First-principles data

According to hybrid DFT (HSE06), Au on Al's site in YAl3N4 in Cm (an ordered alloy, on the 2a site with 4 N neighbours at a mean 1.96 Å) has a nearest-neighbour Au–N distance, charge state -2 of 2.09 angstrom and an Au displacement from the ideal lattice site, charge state -2 of 0.63 angstrom.